reaction Mo(PhEt)2* → Mo(cyclo[C(CHCH3)CHCHCHCHCH])(PhEt)* + H* on Mo(110) precovered with 4.6 NH per nm², 1.75 nm² cell, PhEt: ethylbenzene by harmonic transition-state theory on RPBE//rev-vdW-DF2 (remark: any barrier to entering the layer is left out; may be too fast, as any rise to the separated fragments isn't counted) → log₁₀ of the reaction probability per gas-surface collision at 300 °C, without blocking by the layer -17.8
transfer of one hydrogen atom from NH3* to the surface, leaving NH2*, on Ir(111) initially covered with 1.9 EtCp groups/nm², 1.61 nm² cell by harmonic transition-state theory on rev-vdW-DF2 (remark: this method missed its lab check on clean surfaces' barriers; any barrier to entering the layer is left out) → log₁₀ of the reaction probability per gas-surface collision at 300 °C, without blocking by the layer -4.7
reaction Ru(EtCp)(dmpd)* → Ru(cyclo[C(CHCH3)CHCHCHCH])(dmpd)* + H* on Ru(0001) precovered with 1.3 (EtCp) per nm², 1.59 nm² cell, dmpd: 2,4-dimethylpentadienyl by harmonic transition-state theory on r2SCAN+rVV10//rev-vdW-DF2 (remark: the same calculation in rev-vdW-DF2 missed its lab check on clean surfaces' barriers; any barrier to entering the layer is left out; may be too fast, as any rise to the separated fragments isn't counted) → log₁₀ of the reaction probability per gas-surface collision at 300 °C, without blocking by the layer 0.0
dissociation AlH2(Me-amd)* → AlH2* + Me-amd* on the Rh(111) surface, Me-amd: N,N'-dimethylacetamidinate by harmonic transition-state theory on RPBE//rev-vdW-DF2 → log10 of the reactive sticking coefficient at 300 °C 0.0